## orthorhombic Y₄C₂F (space group Imma)
DFT (r2SCAN) results
CIELAB lightness: 61
a* coordinate in CIELAB color space: 1
colour coordinate b*: 3
CIELAB chroma C*: 3

## monoclinic Ba₄ZrV₃O₁₂ (space group C2)
r2SCAN+U results
C46: -3.2 GPa

## rhombohedral Sn₄As₃ (space group R3̄m)
r2SCAN+rVV10 results
shear modulus μ: 37.6 GPa
Young's modulus of elasticity: 91.7 GPa
Poisson's ratio ν: 0.22
volumetric mass density: 6.66 g/cm3
bulk modulus B: 54.1 GPa
universal anisotropy index A^U: 0.53

## monoclinic Sc₃HfZr₂N₆ (space group C2/m)
DFT (r2SCAN) results
enthalpy of formation: -2.1 eV/atom

## hexagonal Ti₆AuSb₂ (space group P6̄2m)
DFT (r2SCAN) results
shortest Ti–Au bond length: 2.58 Å
shortest Ti–Sb bond length: 2.77 Å

## tetragonal Na₂CaHfH₈ (space group I4̄)
DFT (r2SCAN) results
CBM effective mass: 0.92 m₀

## PbF2 (space group Fm-3m)
r2SCAN + spin-orbit coupling results
valence-band spin splitting: 0.00 meV
linear-in-k valence-band spin-splitting parameter: 0.00 eV Å
conduction-band spin splitting: 0.00 meV
conduction band spin splitting parameter α_c: 0.00 eV Å

## CsMnAs (space group P4/nmm)
r2SCAN+rVV10 results
CBM effective mass: 0.61 m₀

## tetragonal Y₂PtGa₁₀ (space group I4/mmm)
DFT (r2SCAN) results
shortest Ga–Ga bond length: 2.38 Å
shortest Pt–Ga bond length: 2.55 Å
shortest Y–Ga bond length: 3.16 Å

## KNa2TlCl6 (space group R3)
r2SCAN+rVV10 shifted to the HSE06 gap results
photon energy at which the direct absorption coefficient reaches 1 μm⁻¹: 3.79 eV
calculated excess of the optical onset over the energy gap: 0.03 eV
photon energy at which the direct absorption coefficient reaches 10 μm⁻¹: 3.96 eV
α_dir(589 nm): 0.00 per μm
photovoltaic efficiency limit of a 0.5 μm film from direct optical transitions: 0.3 %

## monoclinic Ni₇Ir₃ (space group C2/m)
DFT (r2SCAN) results
C11: 408 GPa
C12: 205 GPa
C13: 135 GPa
C22: 348 GPa
C23: 194 GPa
C33: 397 GPa

## CoNi15Al4 (space group P4/mmm)
DFT (r2SCAN) results
Co 3d PDOS per atom integrated over occupied states: 7.7
centroid of the occupied Co 3d PDOS (E_F = 0): -3.01 eV
Ni 3d PDOS per atom integrated over occupied states: 8.8
centroid of the occupied Ni 3d PDOS (E_F = 0): -2.17 eV
Al 3p PDOS per atom integrated over occupied states: 2.4
centroid of the occupied Al 3p PDOS (E_F = 0): -4.39 eV